Computed values

HSE06 on r2SCAN+rVV10 geometries predicts that Al-P co-doped m-Hf$_{0.5}$Zr$_{0.5}$O$_{2}$ (P21/c), 3.12 cat% Al and 3.12 cat% P (stress-free, one quasi-random Hf15Zr15AlPO64 cell) (remark: not checked against measurements) has a highest occupied level relative to that of the polar Pca2_1 phase, aligned at the anions of 0.04 eV and a conduction-band offset relative to the polar Pca21 phase (anion-aligned) of -0.06 eV.
r2SCAN+rVV10 predicts that a free-standing (100) film of 6 cation layers cut from polar orthorhombic (Pca21) Hf0.5Zr0.5O2 (polar axis c, Hf and Zr in alternate planes, 1×2 cell, bare, doped with 1 Mg for Hf and 1 O vacancy per 51 Å² cell, dopants in the outermost cation layer at the face with the lower vacuum level before doping) (remark: not checked against measurements; the k-mesh can miss a band edge) has an IE at the face with the higher vacuum level in the undoped film of 7.59 eV, a surface ionization energy, face with the lower undoped-film vacuum level of 7.31 eV, an E$_{A}$ at the face with the higher vacuum level prior to doping of 3.49 eV, an electron affinity of the surface that had the lower vacuum level before doping of 3.22 eV and a theoretical band gap (counting any surface states) of 4.09 eV.
optB88-vdW on rev-vdW-DF2 geometries predicts that an ordered monolayer of the phosphonic acid C18H39O3P (R-PO(OH)2 → RPO3H* + H*, R = octadecyl, H* on a surface anion) on pristine GaN(10$\bar{1}$0) (2.43 molecules per nm², 2 per cell) (remark: this kind of calculation missed its lab check; such changes were mostly too negative; protons moved, so the layer isn't quite the equation's product) has a work function change upon coating (vacuum level shift, no band bending) of 0.70 eV.
PBEsol ΔSCF on r2SCAN+rVV10 geometries predicts that a C atom (in CH3Al; bonded to 3 H and Al) of the adsorbed product of the step O-H* + O-AlMe2* → (O)2AlMe* + CH4 (earlier: AlMe3 monomer binds at O-H and loses Me as CH4) on (0001)-oriented α-Al$_{2}$O$_{3}$ with its surface hydroxylated to 15.3 bridging OH per nm² (coverage 0.73 per nm²) (remark: not checked against measurements; the product may have lower forms) has a C 1s XPS chemical shift vs. gas-phase Al(CH3)3 (its C bonded to 3 H and Al) of -1.68 eV.
HSE06 gives Be on Ga's site next to Ca on Ga's site in β-Ga2O3 in C2/m (charge -1, spin 1/2, on the Ga site with 4 O at a mean 1.84 Å and the Ga site with 6 O at a mean 2.00 Å, about C1 symmetry, nucleus: Ga with 6 O at 1.92 to 2.08 Å, 4.0 Å from the atom with the most spin) a C$_{Q}$(⁶⁹Ga) of 10.4 MHz, a η of 0.17, a ∫(ρ↑ − ρ↓) dV over the atom's Voronoi cell of 0.000 electrons, an atomic s spin population ρ$_{s}$ (PAW sphere) of -0.001 electrons and a N$_{d}$↑ − N$_{d}$↓ in the atom's PAW sphere of 0.001 electrons.
HSE06 ΔSCF on r2SCAN+rVV10 geometries predicts that a Si atom (in Cl4Si2; bonded to 3 Cl and Si) of reacted Si2Cl6 (split into Cl4Si2 (on O) and 2 × Cl (on Hf)) on hydroxylated monoclinic HfO2(-111), with 2.3 terminal OH, 2.3 bridging OH and 2.3 H2O per nm² (coverage 0.76 per nm²) (remark: not checked against measurements; other products may be lower) has a Si 2p3/2 core-level shift (CLS) from the line of Si with bonds to 3 Cl and to Si in gas-phase Si$_{2}$Cl$_{6}$ of -1.76 eV.
DD-RSH-CAM predicts that interstitial Ag in rock-salt PbSe in Fm-3m (remark: a lower state may be missing; this method missed its lab check) has an upper limit of the stable charge-state range of 1 e and a lowest stable net charge of 0.00 e.
LDA gives tetragonal P42/nmc Hf$_{0.5}$Zr$_{0.5}$O$_{2}$ with Eu substituting 6.25% of the cation sites and charge-compensating vacancies on 1.56% of the O sites (stress-free, one quasi-random Hf15Zr15Eu2O63 cell) (remark: the same calculation in r2SCAN+rVV10 missed its lab check) a total energy relative to the ferroelectric orthorhombic phase (Pca21) of 3.8 meV per formula unit.
RPBE//rev-vdW-DF2 gives RuCl4 on CO-precovered Ru(0001) (7.9 CO/nm²) (1.02 nm² surface supercell) (remark: the same calculation in rev-vdW-DF2 missed its lab check on clean surfaces; it may split as it lands) an adsorption energy penalty vs. the clean surface (positive = weaker binding) of 3.80 eV.
HSE06 on r2SCAN geometries gives an O atom (bonded to 1 In and 2 Ga; 2.80 Å from the defect) at an O vacancy holding two H (charge 0; as two H on metals; the missing O was bonded to 2 In and 1 Ga; nearest metals Ga at 1.8 Å, In at 2.1 Å, In at 2.5 Å, Ga at 3.0 Å and Zn at 3.0 Å) in a-InGaZnO (In:Ga:Zn = 2:3:1) (remark: such values missed their lab check; a learned potential made the glass) an oxygen-17 quadrupolar coupling C_Q of 6.02 MHz.
RPBE gives Ta diffusion along the coincidence interface of Cu(111) with Si-terminated 3C-SiC(111) (matched at 13:9 surface cells, rotated by 13.9°, SiC strained by -1.4% and -1.4%) (remark: the same calculation in r2SCAN missed its lab check; an idealized interface) a ΔE$_{sub}$ of Ta relative to the most stable Ta state there of 0.00 eV and a relative energy of the substitutional Ta–vacancy pair on Cu sites, referenced to the most stable Ta state there of 0.82 eV.
HSE06 on r2SCAN+rVV10 geometries predicts that a heterostructure of monolayer GaS on polar monolayer CuBiP$_{2}$S$_{6}$ (√3×√3 on 1×1 cells, rotated by 30°, the polar layer strained to fit, the polar layer's dipole away from GaS, which lies on its side without the Cu) (remark: not checked against measurements) has a theoretical band gap of 2.80 eV.